Simulation summary

1. BeSnAsP (space group Cc), iridium-on-tin substitution (IrSn): the study of a defect (r2SCAN, against HSE06's band edges) energy of formation of the defect with the Fermi energy at the gap centre, in the growth limit that favours it 2.94 eV
2. CaGa$_2$O$_4$ (space group P2$_1$/c), platinum-on-gallium substitution (PtGa): the study of a defect (r2SCAN, against HSE06's band edges) energy of formation of the defect with the Fermi energy at the gap centre, in the growth limit that favours it 1.92 eV
3. Si$_2$BAs (space group I$\bar{4}$2d), interstitial zinc ($\mathrm{Zn_{i}}$): the study of a defect (r2SCAN, against HSE06's band edges) energy of formation of the defect with the Fermi energy at the gap centre, in the growth limit that favours it 3.61 eV, interstitial formation energy at mid-gap (elemental reference) 2.99 eV
4. brookite TiO$_2$ (space group Pbca), interstitial zinc ($\mathrm{Zn_{i}}$): the study of a defect (r2SCAN, against HSE06's band edges, with one trapped carrier's self-interaction removed) energy of formation of the defect with the Fermi energy at the gap centre, in the growth limit that favours it -1.19 eV, interstitial formation energy at mid-gap (elemental reference) -1.19 eV